Simulation summary

HSE06 predicts that Na2InUBr8 (space group #10) has a calculated band gap of 1.15 eV.